{"compound": "tetragonal (P42/nmc) Hf0.5Zr0.5O2:Ta,N with Ta at a cation-site fraction of 3.12% and N at an anion-site fraction of 1.56%", "system": "stress-free, one quasi-random Zr16Hf15TaO63N cell", "method": "r2SCAN", "remark": "not checked against measurements", "pseudocubic short-axis length [angstrom]": 5.076, "intermediate axis length of the pseudocubic unit cell [angstrom]": 5.077, "longest edge of the pseudocubic cell [angstrom]": 5.222}
{"compound": "antipolar o-ZrO2 (Pbca) with 3.12% anion-site N doping compensated by V_O on 1.56% of O sites", "system": "stress-free, Zr32O61N2 cell", "method": "PBEsol", "remark": "not checked against measurements", "pseudocubic short-axis length [angstrom]": 5.029, "intermediate axis length of the pseudocubic unit cell [angstrom]": 5.092, "longest edge of the pseudocubic cell [angstrom]": 5.244}
{"compound": "(La, Nb)-codoped t-HfO2 (P42/nmc) with dopants on 3.12% and 3.12% of cation sites, respectively", "system": "stress-free, one quasi-random Hf30LaNbO64 cell", "method": "PBEsol", "remark": "not checked against measurements; the tetragonal cell is distorted, and is tetragonal only on average", "pseudocubic short-axis length [angstrom]": 5.070, "intermediate axis length of the pseudocubic unit cell [angstrom]": 5.089, "longest edge of the pseudocubic cell [angstrom]": 5.210}
{"compound": "Ti-doped t-HfO2 (P42/nmc, 12.5% Ti on cation sites)", "system": "clamped to the polar phase's (111) plane at 0% biaxial strain, in its own lowest orientation, one quasi-random Hf28Ti4O64 cell", "method": "PBEsol", "remark": "not checked against measurements; the tetragonal cell is distorted, and is tetragonal only on average", "pseudocubic short-axis length [angstrom]": 5.027, "intermediate axis length of the pseudocubic unit cell [angstrom]": 5.056, "longest edge of the pseudocubic cell [angstrom]": 5.209}
{"compound": "tetragonal (P42/nmc) HfO2 with Sr on 3.12% of the cation sites and compensating vacancies on 1.56% of the O sites", "system": "clamped to the polar phase's (001) plane at -3% biaxial strain, in its own lowest orientation, one quasi-random Hf31SrO63 cell", "method": "PBEsol", "remark": "not checked against measurements; the tetragonal cell is distorted, and is tetragonal only on average", "pseudocubic short-axis length [angstrom]": 4.872, "intermediate axis length of the pseudocubic unit cell [angstrom]": 5.083, "longest edge of the pseudocubic cell [angstrom]": 5.245}
{"compound": "monoclinic HfO2, space group P21/c, doped with dysprosium (12.5% of cation sites) and containing 3.12% compensating oxygen vacancies", "system": "stress-free, one quasi-random Hf28Dy4O62 cell", "method": "r2SCAN", "remark": "not checked against measurements", "pseudocubic short-axis length [angstrom]": 5.163, "intermediate axis length of the pseudocubic unit cell [angstrom]": 5.208, "longest edge of the pseudocubic cell [angstrom]": 5.325}
{"compound": "monoclinic ZrO2, space group P21/c, doped with lanthanum (6.25% of cation sites) and containing 1.56% compensating oxygen vacancies", "system": "clamped to the polar phase's (001) plane at -3% biaxial strain, in its own lowest orientation, one quasi-random Zr30La2O63 cell", "method": "r2SCAN", "remark": "not checked against measurements", "pseudocubic short-axis length [angstrom]": 4.946, "intermediate axis length of the pseudocubic unit cell [angstrom]": 5.157, "longest edge of the pseudocubic cell [angstrom]": 5.449}
{"compound": "antipolar orthorhombic (Pbca) Hf0.5Zr0.5O2 with Ga on 3.12% of the cation sites and Ta on 3.12% of the cation sites", "system": "stress-free, one quasi-random Hf15Zr15GaTaO64 cell", "method": "LDA", "remark": "not checked against measurements", "pseudocubic short-axis length [angstrom]": 4.958, "intermediate axis length of the pseudocubic unit cell [angstrom]": 5.007, "longest edge of the pseudocubic cell [angstrom]": 5.179}
{"compound": "m-phase Hf0.5Zr0.5O2 (P21/c) with a silicon content of 6.25% of all cations", "system": "clamped to the polar phase's (001) plane at -3% biaxial strain, in its own lowest orientation, one quasi-random Hf15Zr15Si2O64 cell", "method": "r2SCAN+rVV10", "remark": "not checked against measurements; the monoclinic phase is strongly distorted", "pseudocubic short-axis length [angstrom]": 4.872, "intermediate axis length of the pseudocubic unit cell [angstrom]": 5.135, "longest edge of the pseudocubic cell [angstrom]": 5.440}
{"compound": "monoclinic Hf0.5Zr0.5O2, space group P21/c, doped with barium (3.12% of cation sites) and containing 1.56% compensating oxygen vacancies", "system": "clamped to the polar phase's (001) plane at -1% biaxial strain, in its own lowest orientation, one quasi-random Zr16Hf15BaO63 cell", "method": "LDA", "remark": "not checked against measurements", "pseudocubic short-axis length [angstrom]": 4.949, "intermediate axis length of the pseudocubic unit cell [angstrom]": 5.165, "longest edge of the pseudocubic cell [angstrom]": 5.270}
{"compound": "HfO2 in the tetragonal P42/nmc structure with Mg replacing 3.12% of the cations, charge-balanced by vacancies on 1.56% of the O sites", "system": "clamped to the polar phase's (001) plane at 0% biaxial strain, in its own lowest orientation, one quasi-random Hf31MgO63 cell", "method": "r2SCAN+rVV10", "remark": "not checked against measurements; the tetragonal cell is distorted, and is tetragonal only on average", "pseudocubic short-axis length [angstrom]": 5.015, "intermediate axis length of the pseudocubic unit cell [angstrom]": 5.078, "longest edge of the pseudocubic cell [angstrom]": 5.223}
{"compound": "HfO2 in the tetragonal P42/nmc structure with Al replacing 6.25% of the cations, charge-balanced by vacancies on 1.56% of the O sites", "system": "clamped to the polar phase's (001) plane at -1% biaxial strain, in its own lowest orientation, one quasi-random Hf30Al2O63 cell", "method": "r2SCAN", "remark": "not checked against measurements; the tetragonal cell is distorted, and is tetragonal only on average", "pseudocubic short-axis length [angstrom]": 4.960, "intermediate axis length of the pseudocubic unit cell [angstrom]": 5.093, "longest edge of the pseudocubic cell [angstrom]": 5.191}
{"compound": "m-phase ZrO2 (P21/c) with a tellurium content of 3.12% of all cations", "system": "stress-free, one quasi-random Zr31TeO64 cell", "method": "r2SCAN+rVV10", "remark": "not checked against measurements", "pseudocubic short-axis length [angstrom]": 5.141, "intermediate axis length of the pseudocubic unit cell [angstrom]": 5.232, "longest edge of the pseudocubic cell [angstrom]": 5.311}
{"compound": "ZrO2 in the monoclinic P21/c phase, Ga substituting on 3.12% of cation sites and F on 1.56% of anion sites", "system": "stress-free, one quasi-random Zr31GaO63F cell", "method": "r2SCAN+rVV10", "remark": "not checked against measurements", "pseudocubic short-axis length [angstrom]": 5.130, "intermediate axis length of the pseudocubic unit cell [angstrom]": 5.213, "longest edge of the pseudocubic cell [angstrom]": 5.308}
{"compound": "monoclinic HfO2, space group P21/c, doped with gadolinium (12.5% of cation sites) and containing 3.12% compensating oxygen vacancies", "system": "clamped to the polar phase's (001) plane at +2% biaxial strain, in its own lowest orientation, one quasi-random Hf28Gd4O62 cell", "method": "r2SCAN", "remark": "not checked against measurements", "pseudocubic short-axis length [angstrom]": 5.174, "intermediate axis length of the pseudocubic unit cell [angstrom]": 5.179, "longest edge of the pseudocubic cell [angstrom]": 5.379}
{"compound": "N-substituted m-phase ZrO2 (P21/c) with an anion-site N fraction of 3.12% and a compensating O-vacancy fraction of 1.56%", "system": "clamped to the polar phase's (111) plane at -2% biaxial strain, in its own lowest orientation, Zr32O61N2 cell", "method": "r2SCAN", "remark": "not checked against measurements; the monoclinic phase is strongly distorted", "pseudocubic short-axis length [angstrom]": 5.086, "intermediate axis length of the pseudocubic unit cell [angstrom]": 5.179, "longest edge of the pseudocubic cell [angstrom]": 5.372}
{"compound": "ZrO2 in the tetragonal P42/nmc structure with Cd replacing 9.38% of the cations, charge-balanced by vacancies on 4.69% of the O sites", "system": "stress-free, one quasi-random Zr29Cd3O61 cell", "method": "r2SCAN+rVV10", "remark": "not checked against measurements; the tetragonal cell is distorted, and is tetragonal only on average", "pseudocubic short-axis length [angstrom]": 5.098, "intermediate axis length of the pseudocubic unit cell [angstrom]": 5.129, "longest edge of the pseudocubic cell [angstrom]": 5.140}
{"compound": "tetragonal (P42/nmc) ZrO2 with Ta on 3.12% of the cation sites and N on 1.56% of the anion sites", "system": "stress-free, one quasi-random Zr31TaO63N cell", "method": "HSE06", "remark": "not checked against measurements", "pseudocubic short-axis length [angstrom]": 5.074, "intermediate axis length of the pseudocubic unit cell [angstrom]": 5.074, "longest edge of the pseudocubic cell [angstrom]": 5.206}
{"compound": "Y-doped m-HfO2 (P21/c, 6.25% cation substitution, 1.56% of O sites vacant for charge compensation, dopants filling successive cation planes normal to the polar-phase c axis)", "system": "stress-free, Hf30Y2O63 cell", "method": "PBEsol", "remark": "not checked against measurements", "pseudocubic short-axis length [angstrom]": 5.126, "intermediate axis length of the pseudocubic unit cell [angstrom]": 5.187, "longest edge of the pseudocubic cell [angstrom]": 5.292}
{"compound": "antipolar orthorhombic (Pbca) Hf0.5Zr0.5O2 with Al on 6.25% of the cation sites and compensating vacancies on 1.56% of the O sites", "system": "clamped to the polar phase's (001) plane at -1% biaxial strain, in its own lowest orientation, one quasi-random Hf15Zr15Al2O63 cell", "method": "r2SCAN+rVV10", "remark": "not checked against measurements", "pseudocubic short-axis length [angstrom]": 4.969, "intermediate axis length of the pseudocubic unit cell [angstrom]": 5.077, "longest edge of the pseudocubic cell [angstrom]": 5.188}
{"compound": "Ce-doped t-ZrO2 (P42/nmc, 12.5% Ce on cation sites)", "system": "clamped to the polar phase's (001) plane at -2% biaxial strain, in its own lowest orientation, one quasi-random Zr28Ce4O64 cell", "method": "r2SCAN+rVV10", "remark": "not checked against measurements", "pseudocubic short-axis length [angstrom]": 5.010, "intermediate axis length of the pseudocubic unit cell [angstrom]": 5.200, "longest edge of the pseudocubic cell [angstrom]": 5.248}
{"compound": "(Ga, Nb)-codoped t-ZrO2 (P42/nmc) with dopants on 3.12% and 3.12% of cation sites, respectively", "system": "stress-free, one quasi-random Zr30GaNbO64 cell", "method": "HSE06", "remark": "not checked against measurements", "pseudocubic short-axis length [angstrom]": 5.066, "intermediate axis length of the pseudocubic unit cell [angstrom]": 5.068, "longest edge of the pseudocubic cell [angstrom]": 5.211}
{"compound": "Ti-doped t-HfO2 (P42/nmc, 6.25% Ti on cation sites)", "system": "clamped to the polar phase's (111) plane at -2% biaxial strain, in its own lowest orientation, one quasi-random Hf30Ti2O64 cell", "method": "LDA", "remark": "not checked against measurements; the tetragonal cell is distorted, and is tetragonal only on average", "pseudocubic short-axis length [angstrom]": 5.045, "intermediate axis length of the pseudocubic unit cell [angstrom]": 5.050, "longest edge of the pseudocubic cell [angstrom]": 5.180}
{"compound": "monoclinic ZrO2, space group P21/c, doped with beryllium (3.12% of cation sites) and containing 1.56% compensating oxygen vacancies", "system": "clamped to the polar phase's (111) plane at 0% biaxial strain, in its own lowest orientation, one quasi-random Zr31BeO63 cell", "method": "r2SCAN", "remark": "not checked against measurements; the monoclinic phase is strongly distorted", "pseudocubic short-axis length [angstrom]": 5.117, "intermediate axis length of the pseudocubic unit cell [angstrom]": 5.198, "longest edge of the pseudocubic cell [angstrom]": 5.404}